When YLa5Te6 in C2/m, No. 12 is calculated with r²SCAN+rVV10, the Te 5p orbital occupancy per atom is 4.4 and the mean energy of the filled tellurium 5p states measured from the Fermi level is -4.12 eV. We ran r²SCAN on VMoRu2 in P4/mmm and found that its bulk resistivity times mean free path along the axis where the product is largest is 20.1 ×10⁻¹⁶ Ω m². We ran r²SCAN on Sr2ZnReO6 in I4/m and found that its real part of the dielectric constant at a wavelength of 633 nm is 5.3 and its ε″(633 nm) is 0.01. When Cs2SrCaSb2 in P-4m2 is calculated with r²SCAN+rVV10, the electron effective mass for density of states calculations is 0.31 mₑ, the effective conduction band density of states (300 K) is 4.4e+18 per cm³, the CB1–CB2 separation is 0.13 eV, the m_h* is 3.7 mₑ, the density of states effective mass of holes is 7.5 mₑ and the N_V (300 K) is 5.2e+20 per cm³. When CrV3Hf2 in R-3m, No. 166 is calculated with r²SCAN, the mean Hf Bader volume is 16.5 Å³, the mean V Bader volume is 15.9 Å³ and the mean Cr Bader volume is 17.9 Å³. We ran r²SCAN on Ba2AuZn4Ge3 in P-4m2 and found that its ħω_p is 3.68 eV, its RMS Fermi velocity is 6.05 ×10⁵ m/s, its electrical resistivity times electron MFP is 27.1 ×10⁻¹⁶ Ω m², its minimum plasma frequency is 2.38 eV, its maximum plasma frequency is 4.18 eV and its resistivity–mean free path product along the best axis is 21.7 ×10⁻¹⁶ Ω m². We ran r²SCAN on ScCo8 in I4/mmm and found that its bare conduction-electron plasma energy E_p is 4.31 eV, its lowest unscreened intraband plasma energy over electric-field directions is 4.12 eV, its position of the lowest plasmon resonance is 12.05 eV, its plasmonic quality factor −ε_1/ε_2 at 633 nm is 0.26, its absorptance averaged over the solar spectrum in the opaque limit is 35 % and its VLT (10 nm film) is 19 %. We ran r²SCAN on GaIrLaCa in Amm2, No. 38 and found that its magnitude of the La quadrupole coupling constant is 24.6 MHz, its La NQR frequency ν_NQR (highest line) is 4.93 MHz, its electric field gradient V_zz at Ga is 5.40 ×10²¹ V/m², its Ga-site field-gradient asymmetry parameter is 0.03, its magnitude of the Ga quadrupole coupling constant is 22.3 MHz and its Ga NQR frequency ν_NQR (highest line) is 11.2 MHz.